Ag2 Ge1 La1 Si1 [I4mm], (001) in-plane biaxial strain of -1.2% | r²SCAN | volume: 20.0 Å³/atom
MgY2O4 [Cmce] | PBEsol | lowest optical phonon at the zone centre (negative if imaginary): -131.2 cm⁻¹ | mean electronic relative permittivity: 4.389 | long-wavelength refractive index (mean over directions): 2.095